First-principles data

α-cristobalite SiO$_2$(101) with 4.9 Q³ silanols/nm², C atom (bonded to 3 H and C; 2.3 Å above the adsorbate-free surface's top heavy atom) of intact adsorbed GaEt3, coverage 0.61 per nm² by r2SCAN ΔSCF on r2SCAN+rVV10 geometries (remark: not checked against measurements) -> C 1s chemical shift ΔE$_b$ against C with 3 H and one C as neighbours in triethylgallium vapour -0.32 eV, initial-state part of the C 1s shift (relative to C bonded to 3 H and C in gaseous GaEt3) 0.36 eV, final-state (screening) part of the C 1s shift (relative to C bonded to 3 H and C in gaseous GaEt3) -0.68 eV